Q: What does r²SCAN give for CuHf2S4 (Fd-3m)?
A: The reflectance at 450 nm is 34 %, the reflectance at 550 nm is 35 %, the reflectance at 633 nm is 33 % and the reflectance at 650 nm is 30 %.

Q: What does r²SCAN give for tetragonal Sc2IrAl (P4/mmm)?
A: The reflectance at 450 nm is 51 %, the reflectance at 550 nm is 52 %, the reflectance at 633 nm is 56 % and the reflectance at 650 nm is 56 %.

Task: estimate the r²SCAN result for monoclinic AgCoSe4 (P2/m).
Answer: reflectance at 450 nm 44 %, reflectance at 550 nm 46 %, reflectance at 633 nm 54 % and reflectance at 650 nm 55 %

Task: estimate the r²SCAN result for monoclinic Pt8B2P (C2/m).
Answer: reflectance at 450 nm 54 %, reflectance at 550 nm 55 %, reflectance at 633 nm 54 % and reflectance at 650 nm 54 %

Q: What does r²SCAN give for hexagonal CaRh3Sn2 (P6mm)?
A: The reflectance at 450 nm is 48 %, the reflectance at 550 nm is 52 %, the reflectance at 633 nm is 65 % and the reflectance at 650 nm is 66 %.

Q: What does r²SCAN give for orthorhombic La2YSn7 (Cmmm)?
A: The reflectance at 450 nm is 60 %, the reflectance at 550 nm is 58 %, the reflectance at 633 nm is 60 % and the reflectance at 650 nm is 61 %.

Q: What does r²SCAN give for cubic Ba4LaTa3O12 (Im-3m)?
A: The reflectance at 450 nm is 9 %, the reflectance at 550 nm is 4 %, the reflectance at 633 nm is 2 % and the reflectance at 650 nm is 4 %.

Q: What does r²SCAN give for Ca3Ag4Ga4 (Immm)?
A: The reflectance at 450 nm is 59 %, the reflectance at 550 nm is 64 %, the reflectance at 633 nm is 70 % and the reflectance at 650 nm is 70 %.

Q: What does r²SCAN give for tetragonal MgZn2In (P4/mmm)?
A: The reflectance at 450 nm is 86 %, the reflectance at 550 nm is 89 %, the reflectance at 633 nm is 87 % and the reflectance at 650 nm is 86 %.

Task: estimate the r²SCAN result for rhombohedral Ca2Y2Pt3 (R-3m).
Answer: reflectance at 450 nm 50 %, reflectance at 550 nm 54 %, reflectance at 633 nm 48 % and reflectance at 650 nm 47 %

Q: What does r2SCAN+rVV10 give for Tl4Sn5Sb8Se24 (C2/m)?
A: The reflectance at 450 nm is 47 %, the reflectance at 550 nm is 43 %, the reflectance at 633 nm is 41 % and the reflectance at 650 nm is 41 %.

Q: What does r²SCAN give for ErZnTl (P63/mmc)?
A: The reflectance at 450 nm is 50 %, the reflectance at 550 nm is 48 %, the reflectance at 633 nm is 55 % and the reflectance at 650 nm is 57 %.

Q: What does r²SCAN give for monoclinic ScPd2Cu3 (C2/c)?
A: The reflectance at 450 nm is 50 %, the reflectance at 550 nm is 52 %, the reflectance at 633 nm is 51 % and the reflectance at 650 nm is 51 %.

Q: What does r²SCAN give for Mg3Ag2In (P4/mmm)?
A: The reflectance at 450 nm is 79 %, the reflectance at 550 nm is 86 %, the reflectance at 633 nm is 85 % and the reflectance at 650 nm is 84 %.

Task: estimate the r²SCAN result for tetragonal ScNi8 (I4/mmm).
Answer: reflectance at 450 nm 58 %, reflectance at 550 nm 62 %, reflectance at 633 nm 62 % and reflectance at 650 nm 62 %

Q: What does r²SCAN give for Pd3PtAu12 (P4/mmm)?
A: The reflectance at 450 nm is 54 %, the reflectance at 550 nm is 51 %, the reflectance at 633 nm is 60 % and the reflectance at 650 nm is 61 %.

Task: estimate the r²SCAN result for Pd3PtAg3 (R-3).
Answer: reflectance at 450 nm 57 %, reflectance at 550 nm 61 %, reflectance at 633 nm 63 % and reflectance at 650 nm 64 %

Task: estimate the r²SCAN result for Ni8SbP2 (C2/m).
Answer: reflectance at 450 nm 44 %, reflectance at 550 nm 50 %, reflectance at 633 nm 53 % and reflectance at 650 nm 53 %

Task: estimate the r²SCAN result for tetragonal ScFe2B2C (I4/mmm).
Answer: reflectance at 450 nm 49 %, reflectance at 550 nm 57 %, reflectance at 633 nm 57 % and reflectance at 650 nm 57 %

Q: What does r²SCAN give for monoclinic Y4GeSeS2 (P2/m)?
A: The reflectance at 450 nm is 26 %, the reflectance at 550 nm is 29 %, the reflectance at 633 nm is 27 % and the reflectance at 650 nm is 26 %.

Task: estimate the r²SCAN result for cubic Mg3Cu2Ga (Fd-3m).
Answer: reflectance at 450 nm 70 %, reflectance at 550 nm 78 %, reflectance at 633 nm 78 % and reflectance at 650 nm 78 %

Q: What does r²SCAN give for monoclinic Mo3Ga8 (C2/m)?
A: The reflectance at 450 nm is 53 %, the reflectance at 550 nm is 52 %, the reflectance at 633 nm is 50 % and the reflectance at 650 nm is 50 %.

Task: estimate the r2SCAN+rVV10 result for orthorhombic Ba3Sb2F (Cmcm).
Answer: reflectance at 450 nm 29 %, reflectance at 550 nm 30 %, reflectance at 633 nm 24 % and reflectance at 650 nm 23 %

Task: estimate the r²SCAN result for cubic CrIrGa2 (Fm-3m).
Answer: reflectance at 450 nm 44 %, reflectance at 550 nm 44 %, reflectance at 633 nm 46 % and reflectance at 650 nm 46 %

Task: estimate the r²SCAN result for monoclinic Ni5Si2 (C2/c).
Answer: reflectance at 450 nm 42 %, reflectance at 550 nm 53 %, reflectance at 633 nm 57 % and reflectance at 650 nm 58 %

Task: estimate the r2SCAN+rVV10 result for tetragonal Cs3Tl2Br7 (I4/mmm).
Answer: reflectance at 450 nm 9 %, reflectance at 550 nm 13 %, reflectance at 633 nm 10 % and reflectance at 650 nm 9 %

Task: estimate the r²SCAN result for tetragonal MgZrTi2C (P4/mmm).
Answer: reflectance at 450 nm 50 %, reflectance at 550 nm 47 %, reflectance at 633 nm 52 % and reflectance at 650 nm 52 %

Task: estimate the r²SCAN result for triclinic CuZnGa3 (P-1).
Answer: reflectance at 450 nm 55 %, reflectance at 550 nm 48 %, reflectance at 633 nm 42 % and reflectance at 650 nm 42 %

Q: What does r²SCAN give for tetragonal CaPt4Sn2 (P42/mnm)?
A: The reflectance at 450 nm is 51 %, the reflectance at 550 nm is 55 %, the reflectance at 633 nm is 59 % and the reflectance at 650 nm is 59 %.

Task: estimate the r²SCAN result for orthorhombic CaAu4In (Cmmm).
Answer: reflectance at 450 nm 65 %, reflectance at 550 nm 67 %, reflectance at 633 nm 70 % and reflectance at 650 nm 70 %

Task: estimate the r²SCAN result for cubic Rb2YOsO6 (Fm-3m).
Answer: reflectance at 450 nm 39 %, reflectance at 550 nm 23 %, reflectance at 633 nm 18 % and reflectance at 650 nm 17 %

Task: estimate the r²SCAN result for orthorhombic Ta2VSb (Ama2).
Answer: reflectance at 450 nm 54 %, reflectance at 550 nm 58 %, reflectance at 633 nm 58 % and reflectance at 650 nm 58 %